The (Va(B)–Va(N)) defect complex in BN (boron nitride) [F4̄3m] (charge +1, spin 1/2, about Cs symmetry, nucleus: B with 4 N at 1.52 to 1.58 Å, 1.52 Å from the atom with the most spin, mean of 2 alike) was studied in HSE06 (remark: in a test radical the isotropic part was over 25% off the all-electron value), where its principal ¹¹B hyperfine value (smallest in size) equals -12.4 MHz, its principal ¹¹B hyperfine value (middle in size) equals -21.3 MHz, its principal ¹¹B hyperfine value (largest in size) equals -22.0 MHz and its core-polarization part of the isotropic ¹¹B hyperfine coupling equals 1.66 MHz. Within HSE06, the (B(Si)–Coᵢ) defect complex in Si (silicon) (charge 0, spin 1, about C3v symmetry, nucleus: B with 4 Si at 2.09 to 2.15 Å and 1 Co at 2.17 Å, part of the defect, 2.17 Å from the atom with the most spin) (remark: in a test radical the isotropic part was over 25% off the all-electron value) is found to have a principal ¹¹B hyperfine value (smallest in size) of 1.37 MHz, a principal ¹¹B hyperfine value (middle in size) of 1.37 MHz, a principal ¹¹B hyperfine value (largest in size) of 3.61 MHz and a core-polarization part of the isotropic ¹¹B hyperfine coupling of -3.15 MHz.